First-principles data

| Formula | Space group | Case | Theory | Result |
|---|---|---|---|---|
| Sn2GeSeTe2 | P3m1 | gallium substitutional on tin (GaSn) (6-fold site), substitution level 1/8 | PBE | a-axis length 4.275 Å; unit-cell parameter c 11.06 Å; average of the 6 shortest interatomic distances from the doping site 3.134 Å; ΔV/V (per-atom volumes) -2.141 % |
| NaSn2 | C2/m | Pb substituting for Sn (site 2 of 5), 1 in 16 | PBEsol | a-axis length 13.45 Å; cell length b 6.907 Å; unit-cell parameter c 15.43 Å; average of the 4 shortest interatomic distances from the doping site 3.004 Å; ΔV/V (per-atom volumes) 0.768 % |
| Ge5C | I-4m2 | indium substitutional on carbon (InC), substitution level 1/5 | r2SCAN | a-axis length 3.837 Å; unit-cell parameter c 16.15 Å; average of the 4 shortest interatomic distances from the doping site 2.661 Å; ΔV/V (per-atom volumes) 4.955 % |
| NiAl4 | I4/m | - | PBEsol | a-axis length 6.109 Å; unit-cell parameter c 3.841 Å; calculated density 3.861 g/cm3; average nearest-neighbor distance 2.672 Å; shortest interatomic contact 2.662 Å |
| Ca2AsCl | P3m1 | ε_biaxial = +1.5%, strain plane (0001) in the ordered-cell basis | PBEsol | a-axis length 4.377 Å; unit-cell parameter c 7.156 Å |
| Al2SeS | P-6m2 | - | PBE+D3(BJ) | a-axis length 3.637 Å; unit-cell parameter c 16.00 Å |
| Al4As3P | P-43m | - | PBE | a-axis length 5.678 Å |
| SnPt3S2Se6 | P3m1 | chlorine substitutional on selenium (ClSe) (site 6 of 6), 4.17% Cl doping | r2SCAN+D3(BJ) | a-axis length 3.703 Å; unit-cell parameter c 21.92 Å; average of the 3 shortest interatomic distances from the doping site 2.560 Å; ΔV/V (per-atom volumes) 0.391 % |
| SnSi6C7 | R3m | nitrogen substitutional on carbon (NC) (site 2 of 7), 14.3% N doping | PBE | a-axis length 3.174 Å; unit-cell parameter c 53.95 Å; average of the 4 shortest interatomic distances from the doping site 1.900 Å; ΔV/V (per-atom volumes) -0.679 % |
| defect chalcopyrite ZnGa2S4 | I-4 | Cl substituting for S, 1 in 20 | r2SCAN | a-axis length 5.356 Å; unit-cell parameter c 10.44 Å; average of the 3 shortest interatomic distances from the doping site 2.544 Å; ΔV/V (per-atom volumes) 2.023 % |
| WMo3Te8 | P-6m2 | indium substitutional on molybdenum (InMo) (site 2 of 2), substitution level 1/9 | rev-vdW-DF2 | a-axis length 3.569 Å; average of the 6 shortest interatomic distances from the doping site 2.966 Å; ΔV/V (per-atom volumes) 1.949 % |
| Hf2ZrS6 | R-3 | - | PBE+D3(BJ) | a-axis length 6.252 Å; unit-cell parameter c 17.23 Å; calculated density 5.471 g/cm3; average nearest-neighbor distance 2.538 Å; mean spacing of neighbouring layers 5.742 Å |
| In5AlN6 | P3m1 | - | PBEsol | a-axis length 3.463 Å; unit-cell parameter c 16.91 Å |
| polar orthorhombic HfO2 | Pca21 | phosphorus substitutional on oxygen (PO) (3-fold site), substitution level 1/16 | PBE | a-axis length 5.350 Å; cell length b 5.169 Å; unit-cell parameter c 5.162 Å; average of the 3 shortest interatomic distances from the doping site 2.471 Å; ΔV/V (per-atom volumes) 4.010 % |
| NbMoCN | R3m | oxygen substitutional on nitrogen (ON), 14.3% O doping | PBE | a-axis length 3.133 Å; unit-cell parameter c 15.41 Å; average of the 6 shortest interatomic distances from the doping site 2.402 Å; ΔV/V (per-atom volumes) 0.455 % |
| TiAl3 | C2/m | scandium substitutional on titanium (ScTi), substitution level 1/6 | PBEsol | a-axis length 9.600 Å; cell length b 2.865 Å; unit-cell parameter c 9.654 Å; average of the 12 shortest interatomic distances from the doping site 2.887 Å; ΔV/V (per-atom volumes) 1.657 % |